| Crystal | Space group | Method | Remark | Energy of mixing from BaPd2P4 and BaNi2P4 in the I4/mmm structure [meV/atom] |
|---|---|---|---|---|
| BaNiPdP4 | I-4m2 | PET-OMat-S (machine-learned potential) | - | 10.58 |
| Ba2Ni3PdP8 | P-4m2, No. 115 | HSE06 hybrid DFT | doubtful: the cell and its end members may not have kept one structure | 7.857 |